Calculated properties

Q: What does HSE give for InGaAlP3 in #9?
A: The computed band gap is 2.30 eV.

Task: estimate the HSE result for Y5InTe4 in I4/m.
Answer: computed band gap 0.00 eV